DFT results

| compound | space group | system | method | remark | result |
|---|---|---|---|---|---|
| OsO2 | Pa-3 | r2SCAN structure | PBEsol | - | ρλ at constant λ 14.8 ×10⁻¹⁶ Ω m² |
| bare (111)-oriented platinum surface | - | ordered monolayer of the thiol C12H26S (R-SH → RS* + ½ H2, R = dodecyl), 5 × 10¹⁴ molecules/cm², 1 per cell | rev-vdW-DF2 | this kind of calculation missed its lab check; such changes were mostly too negative | work function change upon coating -2.36 eV |
| amorphous oxide of In and Ga in the atomic ratio 3:1 | - | In atom (bonded to 5 O; 3.77 Å from the defect) at an O vacancy holding one H (charge -1; as H on metal; the missing O was bonded to 3 In and 1 Ga; nearest metals Ga at 1.6 Å, In at 2.3 Å, In at 2.6 Å, In at 3.0 Å and In at 3.6 Å) | r2SCAN | such values missed their lab check, which had only other elements; a learned potential made the glass; it may ionize in a larger cell; metals trap two of the electrons, and in HSE06 such forms are almost never as stable as charge +1 | ¹¹⁵In nuclear quadrupole coupling constant (C_Q) 241 MHz; quadrupolar asymmetry 0.84 |
| marcasite-type RuP2 | Pnnm | - | RPBE//rev-vdW-DF2 | not checked against measurements | enthalpy of formation at 298 K from solid Ru and black phosphorus (harmonic approximation) -0.606 eV atom⁻¹ |
| Cu(100) with Mn on 1/4 of the lattice sites of the first layer | - | - | r2SCAN+rVV10 | the added element's arrangement is assumed | vacuum work function 4.37 eV |
| two-atom system of uncharged Y and Pd in free space | - | lowest electronic state found, classical scattering, repulsive part of the potential, vs. center-of-mass energy | scalar-relativistic MP2 | not checked against measurements | transport cross section at 100 eV 4.57 Å²; transport cross section at 300 eV 3.03 Å²; transport cross section at 1000 eV 1.76 Å²; transport cross section at 3000 eV 0.929 Å² |
| a-InGaZnO (In:Ga:Zn = 5:1:3) | - | O atom (bonded to 2 In and 2 Zn; to 3 In and 1 Zn without the defect; 2.74 Å from the defect) at interstitial H (charge -1; as a hydroxyl; nearest metals Zn at 2.7 Å, In at 2.8 Å, In at 2.8 Å, In at 2.8 Å and Zn at 2.9 Å) | r2SCAN | such values missed their lab check; a learned potential made the glass; it may ionize in a larger cell; metals trap two of the electrons, and in HSE06 such forms are almost never as stable as charge +1; includes a lasting rearrangement of the glass; the sign means little, as η is near 1 | NQCC C_Q for ¹⁷O -1.74 MHz; quadrupolar asymmetry 0.99 |
| amorphous Y2O3 | - | one H2O molecule, at one cell's lowest site, centred 2.45 Å from the nearest atom of the undisturbed glass, closest contact H to O 1.54 Å, at rest | r2SCAN+rVV10 | a learned potential made the glass; for the intact gas, which may also react with the glass | harmonic vibrational frequency of the guest's highest mode with the glass atoms frozen 2850 cm^-1; 2nd highest harmonic frequency of the guest (host atoms fixed) 2420 cm^-1; 3rd highest harmonic normal-mode frequency of the gas species with the glass network fixed 1590 cm^-1; 4th highest harmonic frequency from the guest-only partial Hessian 1120 cm^-1; 5th highest harmonic frequency from the guest-only partial Hessian 1050 cm^-1; 6th highest harmonic frequency from the guest-only partial Hessian 870 cm^-1 |
| a-InGaZnO (In:Ga:Zn = 2:3:1) | - | O atom (neighbours Ga at 1.87 Å (which has 4 O), Zn at 1.93 Å (4 O), Zn at 1.95 Å (4 O), In at 2.41 Å (5 O); 2.82 Å from the defect) at an O vacancy (charge +1; the missing O was bonded to 2 In, 1 Ga and 1 Zn; nearest metals In at 1.9 Å, Zn at 2.2 Å, In at 2.4 Å, Ga at 2.6 Å and Ga at 3.7 Å) | HSE06 on r2SCAN geometries | not checked against measurements; a learned potential made the glass; it may ionize in a larger cell; this form is never the stable one in HSE06 | oxygen-17 isotropic hyperfine coupling (HFC) -121 MHz; ¹⁷O HFC tensor principal value of least magnitude -110 MHz; principal ¹⁷O HFCC (middle in magnitude) -111 MHz; principal value of A(¹⁷O) with the largest magnitude -143 MHz |
| β-ZrF4(-111) | - | reaction ZrCl4* → Zr vacancy + ZrCl4(g) at a top Zr atom (originally bonded to 6 F), 1.80 nm² cell | r2SCAN+rVV10 | not checked against measurements; a state may be metastable | energy required for desorption of the etch product 1.53 eV |
| wurtzite GaN with Y on 33.3% of the cation sites | - | (0001) film at +2% biaxial strain, one quasi-random Ga32Y16N48 cell, lowest unconstrained path found for polarization reversal in 48 formula units | r2SCAN+rVV10 | not checked against measurements | polarisation switching barrier 50.4 meV per formula unit |
| one Ne atom on free-standing monolayer 1H-WS2 with two S vacancies, one in each face and as close as they can be | - | - | HSE06-D3(BJ) on r2SCAN+rVV10 geometries | r2SCAN+rVV10 missed its lab check on the few such cases measured; bonds of the sheet break open; new bonds form within the sheet; partly strain, at r2SCAN+rVV10's lattice constant | permeation transition-state energy relative to the gas phase 6.61 eV; activation barrier Ea for the physisorbed species to penetrate the sheet 6.66 eV |
| low-density a-InGaZnO4 (ρ = 5.24 g/cm³) | - | O atom (bonded to 2 In and 1 Ga; 3.42 Å from the defect) at an O vacancy holding one H (charge -1; as H on metal; the missing O was bonded to 1 In and 2 Zn; nearest metals In at 1.7 Å, Zn at 1.8 Å, Zn at 1.9 Å, Zn at 2.5 Å and Zn at 3.2 Å) | HSE06 on r2SCAN geometries | such values missed their lab check; a learned potential made the glass; metals trap two of the electrons, and in HSE06 such forms are almost never as stable as charge +1 | NQCC C_Q for ¹⁷O 5.71 MHz |
| bare MgO(100) | - | etch step SF4(g) → F (on 1 Mg) + SF3 (on 2 Mg and 1 O) (SF4 breaking its S-F bond), 1.41 nm² cell | rev-vdW-DF2//r2SCAN+rVV10 | not checked against measurements; a barrierless path may exist; the path starts from an adduct; the saddle covers only a later part of the step; the saddle covers only part of the step | ΔE‡_rev 0.10 eV |
| CHNH2* dissociation into CNH2* + H* on ScSi(010) (Sc/Si termination, c < a < b setting) | - | - | rev-vdW-DF2 | not checked against measurements; the program warned about an electronic state | energy change of the surface reaction, each species adsorbed on its own -0.07 eV |
| gas-phase dissociative ionization e⁻ + RhCp(C2Me2)(CO) → Rh(C2Me2)(CO)⁺ + Cp + 2 e⁻ | - | C2Me2: 2-butyne | ωB97M-V//ωB97X-D3(BJ) | not checked against measurements | thermochemical threshold at 0 K 10.14 eV |
| reaction Ta(N(CH3)2)(NH3)* → Ta(N(CH3)2)* + NH3* on N-terminated ε-TaN(10-11) | - | - | rev-vdW-DF2 | this method missed its lab check | activation barrier relative to the adsorbed reactant 0.75 eV |
| thermal ALD of TiSi on Si-terminated TiSi(210) (axes b < c < a) from TiCl4, then SiHCl3, then H2 | - | doses: 10 Pa for 2 s then 100 Pa for 10 s then 100 Pa for 10 s, with 5 s purges | a mean-field microkinetic model on RPBE//rev-vdW-DF2 (worse than guessing on published processes) | this model missed its lab check; no growth of TiSi; that may be false, as this functional puts deposition too far uphill | net Si loading per cycle at T = 200 °C 0.00 atoms/nm²; net Ti loading per cycle at T = 200 °C 0.00 atoms/nm² |
| alpha-stannous oxide | P4/nmm | Nb-on-Sn substitution (Nb_Sn) | DD-RSH-CAM | an unsure finite-size correction; a charge may not be stable; this method missed its lab check on levels | 0–0 transition energy for hole capture starting from charge state +1 0.25 eV; structural relaxation energy after a defect of charge +1 captures a hole 0.31 eV; ⟨ħω⟩ (h⁺ capture, initial q = +1) 46 meV; Huang–Rhys factor (lower bound) for hole capture in the +1 charge state 6.9; classical barrier height Eb for nonradiative h⁺ capture at q = +1 0.00 eV |
| amorphous Al2O3 with 7.2 OH per nm² | - | bis(ethylbenzene)molybdenum adsorbed on a full inhibitor layer of (dimethylamino)trimethylsilane (bound by SiMe3(NMe2) + H* → SiC3H9* + C2H7N; 2.7 per nm²), less one molecule per cell,, 1.11 nm² cell | rev-vdW-DF2//r2SCAN+rVV10 | not checked against measurements; crowded by its periodic images; one patch of a glass that a learned potential made; the slab has a lower form | molecular adsorption energy, E(surface + molecule) − E(surface) − E(molecule) -0.83 eV |
| aqueous-phase ligand substitution [Zn(H2O)6]²⁺ + HS⁻ → [Zn(HS)(H2O)4]⁺ + 2 H2O | - | ligand, in any protonation state: sulfide | PBE0-D3(BJ)/SMD//B3LYP-D4 with no outer waters | the same calculation in ωB97M-V/SMD missed its lab check; the method's mean absolute error on like measurements is 8.8 log units | log10 of the association constant at 25 °C 14.4 |
| a-SiO2 (4.1 OH/nm²) | - | reaction O-H* + Ru(C6H6)(chd) → O-Ru(C6H6)(chd·H)* (Ru(C6H6)(chd) = (benzene)(1,3-cyclohexadiene)ruthenium) at a full inhibitor layer of bis(dimethylamino)dimethylsilane (bound by SiMe2(NMe2)2 + H* → SiC4H12N* + C2H7N; 2.1 per nm²), A = 1.45 nm², P = 10 Pa | transition-state theory on HSE06-D3(BJ)//r2SCAN+rVV10 | not checked against measurements; one patch of a glass that a learned potential made; the slab has a lower form; with estimated vibrations | Arrhenius activation energy referenced to the adsorbed state at 250 °C 2.30 eV; log10 k_fwd (k_fwd in s⁻¹, adsorbed reactant) at 250 °C -9.6; decadic logarithm of the reverse reaction rate constant, k in s⁻¹, at 250 °C 7.1; log10(forward TOF / s⁻¹) at 250 °C, without the back reaction -16.9 |
| the reaction CpH* → (Cp)* + H* on Ru(10-15) | - | - | rev-vdW-DF2 | - | C–H distance in the transition state, breaking bond 1.44 angstrom; imaginary frequency of the transition state (magnitude, rigid slab) 792 cm^-1; net QTAIM charge on the adsorbate in the transition state -0.27 e; ZPE(TS) − ZPE(reactant state) -0.14 eV |
| pristine TiN(100) | - | reaction MoCl5 → MoCl4* + Cl* at a full inhibitor layer of bis(dimethylamino)dimethylsilane (bound by SiMe2(NMe2)2 → SiC4H12N* + C2H6N*; 1.1 per nm²), less one molecule per cell,, 1.78 nm² periodic slab model | r2SCAN+rVV10 | - | reacting Mo···Cl separation at the transition state 3.46 angstrom; reacting Cl···Ti separation at the transition state 2.49 angstrom |